Relaxed structures from a DFT study of Na on Ga's site at the perfect basal screw dislocation in GaN (P63mc)

They can include metastable forms and reference structures, such as a clean host or a free molecule. Learned potentials proposed many of the starting structures, and made any amorphous part.

The defect in the dipole's cell (Ga287N288Na, charge +2, net moment 2 μB), relaxed in r2SCAN:
576
Lattice="16.6421 -15.5336 1.5917 16.5744 15.5336 -1.592 0 0 12.7345" pbc="T T T"
N 23.268 7.442 -0.674
Ga 10.364 8.082 -0.639
N 12.205 7.45 -0.483
Ga 21.431 8.09 -0.511
N 21.435 10.043 -0.491
Ga 12.22 10.644 -0.494
N 21.428 4.872 -0.409
Ga 12.219 5.499 -0.424
N 17.739 7.455 -0.408
Ga 15.899 8.088 -0.402
N 15.9 10.038 -0.403
Ga 17.74 10.677 -0.395
Ga 21.399 2.923 -0.262
N 15.906 4.862 -0.32
Ga 17.742 5.506 -0.327
N 17.734 12.628 -0.316
Ga 15.897 13.261 -0.291
N 12.204 2.261 -0.189
Ga 15.895 2.914 -0.153
N 17.728 2.272 -0.146
N 15.922 -0.319 0.127
N 21.379 -0.338 0.131
Ga 17.75 0.325 0.094
Ga 12.238 0.317 0.18
Ga 23.181 0.318 0.17
N 3.862 2.273 0.214
Ga 29.736 2.908 0.231
N 17.765 -2.905 0.307
Ga 15.927 -2.27 0.293
N 12.243 -2.917 0.392
Ga 21.442 -2.285 0.375
N 10.428 -0.322 0.38
N 25.995 2.2 0.427
Ga 12.242 -4.867 0.499
Ga 10.411 -2.269 0.54
Ga 23.297 -4.878 0.62
N 23.272 -2.935 0.553
Ga 7.605 2.903 0.555
N 7.614 4.852 0.606
N 10.402 -5.499 0.667
Ga 26.043 5.48 0.664
N 27.009 -5.494 0.923
Ga 6.699 -4.849 0.946
N 27.136 -0.453 0.931
N 9.431 7.444 0.939
Ga 24.201 8.084 0.897
N 6.69 -2.893 0.972
Ga 27.023 -2.362 0.988
Ga 24.207 2.877 1.044
N 24.215 4.836 0.992
Ga 9.442 5.49 0.957
N 20.503 7.456 1.095
Ga 13.137 8.081 1.12
N 13.14 10.029 1.109
Ga 20.505 10.677 1.117
N 28.865 -2.946 1.204
Ga 4.853 -2.272 1.181
N 9.392 2.245 1.238
N 13.147 4.859 1.192
Ga 20.505 5.508 1.188
N 14.976 7.45 1.189
Ga 18.663 8.092 1.177
N 18.665 10.043 1.187
Ga 14.978 10.672 1.192
Ga 6.643 0.349 1.321
N 18.668 4.867 1.269
Ga 14.984 5.5 1.259
N 14.974 12.624 1.285
Ga 18.659 13.265 1.284
N 4.838 -0.32 1.397
Ga 28.854 0.32 1.446
N 20.484 2.268 1.377
Ga 13.137 2.913 1.392
Ga 18.655 2.917 1.425
N 32.536 -0.321 1.472
Ga 1.15 0.327 1.492
N 14.969 2.269 1.454
N 14.996 -13.266 1.749
N 18.676 -0.318 1.71
Ga 14.998 0.321 1.704
Ga 20.501 0.328 1.707
Ga 18.68 -12.613 1.764
N 24.068 -0.393 1.78
N 13.173 -0.322 1.786
N 28.799 2.25 1.823
Ga 4.794 2.926 1.844
N 18.698 -10.664 1.921
Ga 15.013 -10.032 1.94
N 15.006 -2.909 1.901
Ga 18.688 -2.269 1.89
N 13.176 -10.682 2.018
Ga 20.534 -10.024 2
N 15.006 -8.082 2.003
Ga 18.693 -7.44 2.008
N 18.696 -5.49 1.993
Ga 15.007 -4.86 1.996
N 20.527 -2.904 1.981
Ga 13.169 -2.273 1.956
Ga 9.441 0.316 1.964
N 6.593 2.243 2.024
Ga 26.974 2.88 2.029
N 20.533 -8.076 2.09
Ga 13.165 -7.449 2.077
N 13.17 -5.499 2.085
Ga 20.535 -4.858 2.055
Ga 24.211 -2.276 2.147
N 24.243 -5.488 2.244
N 9.461 -2.904 2.172
N 26.989 4.839 2.219
Ga 6.663 5.491 2.187
N 9.463 -8.099 2.258
Ga 24.236 -7.448 2.287
Ga 9.47 -4.857 2.27
N 7.633 -5.493 2.516
Ga 26.077 -4.847 2.503
N 23.271 7.442 2.508
Ga 10.365 8.088 2.543
N 26.063 -2.864 2.58
Ga 7.638 -2.257 2.553
N 10.387 4.85 2.588
Ga 23.277 5.487 2.595
N 12.204 7.451 2.702
Ga 21.433 8.09 2.672
N 21.436 10.043 2.692
Ga 12.21 10.671 2.69
N 3.922 -2.903 2.772
Ga 29.78 -2.276 2.826
N 7.686 -0.311 2.763
Na 25.99 0.286 2.819
N 23.247 2.248 2.768
Ga 10.378 2.908 2.826
N 21.437 4.867 2.776
Ga 12.219 5.501 2.76
N 17.739 7.455 2.774
Ga 15.9 8.089 2.781
N 15.902 10.039 2.78
Ga 17.741 10.677 2.788
Ga 21.424 2.916 2.928
N 15.906 4.863 2.864
Ga 17.744 5.505 2.855
N 17.736 12.629 2.867
Ga 15.899 13.265 2.893
N 29.781 -0.321 3.016
Ga 3.902 0.338 3.037
N 12.203 2.262 2.994
N 17.729 2.273 3.037
Ga 15.897 2.914 3.03
N 2.079 -0.317 3.056
Ga 31.616 0.324 3.081
N 17.757 -13.261 3.333
N 15.926 -0.318 3.312
N 21.445 -0.316 3.346
Ga 17.755 0.327 3.28
Ga 23.271 0.34 3.349
Ga 15.927 -12.617 3.352
Ga 12.237 0.316 3.363
N 3.863 2.274 3.396
Ga 29.749 2.927 3.419
N 15.938 -10.669 3.516
Ga 17.774 -10.025 3.517
N 17.767 -2.903 3.492
Ga 15.929 -2.269 3.476
N 21.465 -10.658 3.592
Ga 12.248 -10.035 3.631
N 17.771 -8.076 3.594
Ga 15.931 -7.442 3.591
N 15.933 -5.492 3.589
Ga 17.771 -4.855 3.576
N 12.243 -2.916 3.575
Ga 21.461 -2.267 3.568
N 10.427 -0.322 3.563
N 12.237 -8.085 3.678
Ga 21.465 -7.443 3.692
N 21.47 -5.489 3.663
Ga 12.241 -4.865 3.681
Ga 10.411 -2.27 3.723
N 26.046 2.449 3.724
Ga 7.605 2.904 3.737
Ga 10.396 -7.452 3.834
N 10.402 -5.498 3.849
Ga 23.306 -4.846 3.815
N 23.301 -2.888 3.765
N 7.613 4.853 3.788
N 23.304 -8.088 3.858
Ga 26.054 5.485 3.858
N 27.01 -5.488 4.103
Ga 6.7 -4.85 4.129
Ga 9.441 5.492 4.139
N 9.431 7.446 4.12
Ga 24.203 8.086 4.08
N 6.69 -2.893 4.154
Ga 27.027 -2.244 4.232
N 24.214 4.869 4.188
Ga 24.213 2.913 4.279
N 20.503 7.458 4.277
Ga 13.135 8.088 4.3
N 13.137 10.038 4.286
Ga 20.505 10.678 4.3
N 28.853 -2.91 4.389
Ga 4.853 -2.272 4.364
N 9.392 2.245 4.42
N 13.147 4.859 4.374
Ga 14.983 5.503 4.442
Ga 20.506 5.509 4.369
N 14.974 7.452 4.371
Ga 18.663 8.092 4.359
N 18.665 10.043 4.371
Ga 14.978 10.674 4.374
Ga 6.643 0.349 4.505
N 18.668 4.869 4.452
N 14.979 12.623 4.468
Ga 18.659 13.266 4.468
N 4.838 -0.32 4.58
N 14.969 2.269 4.635
N 20.483 2.276 4.557
Ga 13.137 2.913 4.575
Ga 18.655 2.92 4.605
N 27.184 -0.334 4.651
N 32.543 -0.317 4.654
Ga 1.155 0.328 4.673
Ga 28.933 0.362 4.668
N 15.002 -13.262 4.93
Ga 18.681 -12.612 4.945
N 18.689 -0.315 4.892
Ga 14.998 0.321 4.886
Ga 20.515 0.34 4.895
N 13.173 -0.322 4.968
N 28.849 2.295 5.023
Ga 4.794 2.926 5.026
N 18.699 -10.662 5.102
Ga 15.018 -10.025 5.121
N 15.007 -2.907 5.084
Ga 13.169 -2.273 5.139
Ga 18.693 -2.266 5.073
N 24.326 -0.29 5.118
Ga 9.44 0.316 5.147
N 13.18 -10.664 5.199
Ga 20.535 -10.021 5.182
N 15.009 -8.076 5.185
Ga 18.695 -7.439 5.19
N 18.699 -5.488 5.175
Ga 15.009 -4.858 5.179
Ga 20.538 -4.854 5.238
N 20.532 -2.9 5.162
N 6.592 2.243 5.206
N 20.535 -8.072 5.27
Ga 13.17 -7.442 5.258
N 13.171 -5.493 5.266
Ga 27.036 2.985 5.264
N 9.467 -8.091 5.442
N 24.244 -5.489 5.427
N 9.461 -2.904 5.355
Ga 24.253 -2.24 5.365
N 27.014 4.913 5.434
Ga 6.662 5.489 5.369
Ga 24.235 -7.446 5.47
Ga 9.47 -4.857 5.453
N 7.633 -5.492 5.7
Ga 26.079 -4.85 5.683
Ga 7.638 -2.257 5.736
N 23.269 7.453 5.696
Ga 10.365 8.085 5.725
N 26.07 -2.894 5.771
N 10.387 4.85 5.77
Ga 23.27 5.503 5.788
N 7.685 -0.31 5.947
Ga 12.219 5.5 5.942
N 12.205 7.451 5.883
Ga 21.43 8.094 5.855
N 21.435 10.046 5.876
Ga 12.21 10.67 5.872
N 3.922 -2.902 5.955
Ga 29.788 -2.266 6.013
N 23.211 2.258 5.951
Ga 10.378 2.908 6.008
N 15.905 4.863 6.046
N 21.431 4.878 5.963
Ga 17.742 5.507 6.037
N 17.739 7.456 5.957
Ga 15.899 8.09 5.964
N 15.901 10.039 5.963
Ga 17.74 10.677 5.971
Ga 26.058 0.37 6.053
Ga 21.405 2.93 6.116
N 17.738 12.628 6.051
Ga 15.901 13.263 6.078
N 2.08 -0.317 6.242
N 29.836 -0.32 6.23
Ga 3.903 0.338 6.221
N 12.202 2.261 6.176
N 17.727 2.274 6.217
Ga 15.895 2.915 6.211
Ga 31.647 0.329 6.281
N 17.762 -13.259 6.516
Ga 15.933 -12.613 6.535
N 15.927 -0.317 6.493
N 21.453 -0.318 6.529
Ga 12.236 0.316 6.545
Ga 17.757 0.327 6.459
Ga 23.258 0.353 6.566
N 3.864 2.273 6.579
Ga 29.776 2.929 6.618
N 15.94 -10.665 6.699
Ga 17.777 -10.024 6.7
N 17.768 -2.903 6.672
Ga 15.929 -2.268 6.658
N 10.426 -0.322 6.746
N 21.464 -10.658 6.774
Ga 12.272 -10.008 6.824
N 17.773 -8.074 6.776
Ga 15.933 -7.44 6.775
N 15.934 -5.489 6.772
N 21.471 -5.489 6.845
Ga 17.772 -4.854 6.758
N 12.243 -2.915 6.758
Ga 21.463 -2.27 6.752
N 26.01 2.266 6.802
N 12.248 -8.065 6.862
Ga 21.465 -7.442 6.875
Ga 12.243 -4.865 6.865
N 23.302 -2.887 6.947
Ga 10.411 -2.27 6.906
Ga 7.604 2.901 6.92
N 23.303 -8.091 7.039
Ga 10.4 -7.447 7.018
N 10.403 -5.494 7.033
Ga 23.308 -4.845 6.995
N 7.612 4.85 6.97
Ga 26.05 5.516 7.05
N 27.012 -5.496 7.285
Ga 6.699 -4.847 7.312
N 6.69 -2.891 7.338
Ga 9.441 5.488 7.322
N 9.429 7.44 7.302
Ga 24.199 8.096 7.268
Ga 27.025 -2.261 7.411
Ga 24.214 2.915 7.431
N 24.221 4.864 7.369
Ga 4.853 -2.272 7.548
N 20.501 7.462 7.461
Ga 13.136 8.085 7.482
Ga 18.661 8.094 7.543
N 13.138 10.034 7.468
Ga 20.504 10.679 7.484
N 28.854 -2.915 7.57
N 27.054 -0.321 7.617
N 9.392 2.245 7.604
N 13.146 4.858 7.556
N 18.664 4.871 7.636
Ga 14.982 5.502 7.624
Ga 20.499 5.515 7.554
N 14.975 7.452 7.554
N 18.664 10.044 7.555
Ga 14.977 10.672 7.557
Ga 6.643 0.348 7.689
N 20.47 2.274 7.739
N 14.975 12.622 7.651
Ga 18.66 13.265 7.652
N 4.838 -0.32 7.766
Ga 28.863 0.324 7.814
N 14.967 2.269 7.817
Ga 13.136 2.912 7.757
Ga 18.646 2.921 7.788
N 32.555 -0.322 7.853
Ga 1.162 0.328 7.864
N 15.027 -13.259 8.122
Ga 18.683 -12.612 8.13
N 18.684 -0.316 8.074
Ga 14.995 0.321 8.067
Ga 20.509 0.337 8.074
N 13.171 -0.322 8.151
N 28.82 2.268 8.186
Ga 4.793 2.924 8.21
N 18.699 -10.662 8.286
Ga 15.027 -10.023 8.31
N 15.006 -2.907 8.266
N 20.527 -2.904 8.342
Ga 13.169 -2.273 8.322
Ga 18.69 -2.268 8.255
N 24.297 -0.306 8.32
Ga 9.44 0.316 8.331
N 13.193 -10.661 8.391
Ga 20.535 -10.023 8.365
N 15.013 -8.075 8.37
Ga 13.173 -7.439 8.449
Ga 18.695 -7.44 8.374
N 18.697 -5.489 8.358
Ga 15.009 -4.858 8.363
Ga 20.536 -4.857 8.42
N 6.593 2.243 8.391
Ga 26.993 2.915 8.389
N 20.535 -8.074 8.452
N 13.172 -5.491 8.453
N 9.462 -2.902 8.54
N 9.463 -8.072 8.631
N 24.24 -5.497 8.608
Ga 9.471 -4.855 8.638
Ga 24.245 -2.255 8.552
N 26.997 4.857 8.594
Ga 6.662 5.483 8.552
Ga 24.233 -7.452 8.651
N 7.632 -5.484 8.885
Ga 26.076 -4.861 8.863
N 26.064 -2.91 8.949
Ga 7.638 -2.257 8.92
N 23.267 7.449 8.878
Ga 10.366 8.074 8.907
N 10.387 4.848 8.954
Ga 23.269 5.497 8.967
Ga 21.43 8.094 9.04
N 3.923 -2.902 9.14
N 7.686 -0.31 9.131
N 23.2 2.249 9.118
N 21.428 4.877 9.144
Ga 12.22 5.496 9.125
N 12.207 7.445 9.066
N 17.738 7.456 9.141
Ga 15.899 8.089 9.147
N 15.9 10.039 9.147
N 21.435 10.046 9.061
Ga 12.209 10.66 9.055
Ga 29.781 -2.275 9.193
Ga 26.038 0.321 9.18
Ga 10.378 2.907 9.193
N 15.903 4.863 9.23
Ga 17.74 5.508 9.221
Ga 17.739 10.677 9.155
N 17.735 12.629 9.235
Ga 21.399 2.928 9.293
Ga 15.897 13.262 9.26
N 2.082 -0.319 9.431
N 29.793 -0.326 9.386
Ga 3.904 0.337 9.408
N 12.204 2.261 9.361
N 17.721 2.273 9.4
Ga 15.891 2.915 9.395
Ga 31.615 0.322 9.454
Ga 17.745 0.327 9.637
N 17.769 -13.26 9.705
Ga 15.941 -12.614 9.728
N 15.919 -0.319 9.674
N 21.435 -0.323 9.71
Ga 12.237 0.316 9.729
Ga 15.926 -2.269 9.841
Ga 23.24 0.348 9.758
N 3.865 2.273 9.766
Ga 29.748 2.912 9.788
N 15.944 -10.667 9.889
Ga 17.779 -10.025 9.887
Ga 17.77 -4.857 9.941
N 12.244 -2.914 9.942
N 17.763 -2.906 9.853
Ga 21.453 -2.276 9.933
N 10.427 -0.322 9.93
N 21.462 -10.66 9.958
Ga 12.256 -10.028 10.003
N 12.24 -8.079 10.046
N 17.773 -8.076 9.961
Ga 15.933 -7.441 9.962
N 15.932 -5.491 9.957
N 21.465 -5.497 10.028
N 25.993 2.237 9.964
Ga 21.462 -7.449 10.058
Ga 12.243 -4.863 10.051
N 23.288 -2.903 10.125
Ga 10.411 -2.269 10.09
Ga 7.605 2.902 10.105
N 23.3 -8.098 10.221
Ga 10.4 -7.443 10.206
N 10.404 -5.492 10.219
Ga 23.301 -4.859 10.175
N 7.613 4.851 10.156
Ga 26.047 5.489 10.219
Ga 24.201 8.087 10.45
N 27.013 -5.51 10.465
Ga 6.698 -4.846 10.498
N 6.69 -2.891 10.523
N 24.216 4.852 10.547
Ga 9.443 5.487 10.507
N 9.432 7.44 10.488
Ga 27.016 -2.283 10.581
Ga 24.203 2.903 10.597
N 20.5 7.46 10.645
N 13.14 10.026 10.65
Ga 4.853 -2.272 10.733
N 27.034 -0.339 10.735
N 13.146 4.858 10.742
Ga 20.499 5.513 10.737
N 14.976 7.449 10.739
Ga 13.137 8.078 10.665
Ga 18.661 8.093 10.728
N 18.663 10.044 10.738
Ga 14.978 10.669 10.74
Ga 20.504 10.678 10.669
N 28.849 -2.925 10.754
N 9.392 2.245 10.788
N 18.662 4.87 10.819
Ga 14.983 5.5 10.81
N 14.975 12.62 10.834
Ga 18.658 13.265 10.835
Ga 6.644 0.349 10.873
N 20.464 2.273 10.919
Ga 13.137 2.912 10.943
N 4.839 -0.32 10.951
N 32.535 -0.321 11.029
Ga 1.15 0.326 11.045
Ga 28.839 0.31 10.982
N 14.969 2.269 11.004
Ga 18.642 2.922 10.971
Ga 20.478 0.335 11.244
N 15.007 -13.264 11.3
Ga 18.684 -12.613 11.318
N 13.172 -0.322 11.336
N 18.661 -0.321 11.251
Ga 14.997 0.321 11.253
Ga 18.682 -2.271 11.436
N 28.805 2.252 11.366
Ga 4.795 2.925 11.396
N 18.699 -10.664 11.473
Ga 15.017 -10.03 11.492
N 18.692 -5.493 11.542
Ga 15.008 -4.86 11.547
N 15.006 -2.909 11.451
N 20.516 -2.914 11.521
Ga 13.169 -2.273 11.508
N 24.265 -0.323 11.473
Ga 9.441 0.316 11.515
N 13.181 -10.675 11.571
Ga 20.535 -10.025 11.55
N 15.009 -8.08 11.554
N 20.534 -8.077 11.637
Ga 13.168 -7.448 11.631
Ga 18.693 -7.443 11.559
N 13.17 -5.498 11.637
Ga 20.531 -4.865 11.602
N 6.593 2.243 11.576
Ga 26.979 2.895 11.562
N 9.462 -2.903 11.724
Ga 24.23 -2.275 11.724
Ga 6.663 5.486 11.739
N 9.464 -8.092 11.81
Ga 24.231 -7.465 11.833
N 24.234 -5.515 11.787
Ga 9.47 -4.856 11.822
N 26.989 4.838 11.772
Ga 26.068 -4.887 12.036
N 7.633 -5.491 12.068
N 26.046 -2.944 12.109
Ga 7.638 -2.256 12.104
N 10.388 4.849 12.139
Ga 23.27 5.488 12.148
N 3.921 -2.902 12.324
N 7.687 -0.31 12.315
Ga 25.987 0.309 12.3
N 23.195 2.234 12.296
Ga 29.78 -2.286 12.375
Ga 10.378 2.908 12.377
N 2.078 -0.318 12.61
N 29.777 -0.333 12.561
Ga 3.901 0.337 12.589
Ga 31.611 0.322 12.636
N 17.758 -13.261 12.887
Ga 15.927 -12.619 12.906
N 15.938 -10.671 13.071
N 21.464 -10.659 13.144
Ga 17.774 -10.027 13.07
N 17.771 -8.077 13.146
Ga 15.93 -7.444 13.145
N 15.932 -5.493 13.141
Ga 17.77 -4.857 13.126
Ga 12.248 -10.039 13.184
N 12.237 -8.088 13.229
Ga 21.46 -7.452 13.243
N 21.458 -5.502 13.213
N 23.302 -8.093 13.411
Ga 10.397 -7.453 13.387
